Simulation summary

BiMnRuO₆ (space group P3̄1c, #163)
functional: r2SCAN
density: 6.99 g/cm³
cohesive energy: 4.70 eV/atom

K₂CuCrF₆ (space group Fm3̄m, #225)
functional: r²SCAN+rVV10
density: 3.84 g/cm³
energy above competing phases: 44 meV/atom
cohesive energy: 4.29 eV/atom

Er2Mg3Sb4 (space group P-3m1)
functional: r2SCAN
density: 5.72 g/cm³
energy above competing phases: 56 meV/atom

Sr2CaTeO6 (space group P21/c)
functional: r2SCAN
density: 5.23 g/cm³
energy above competing phases: -39 meV/atom
cohesive energy: 5.12 eV/atom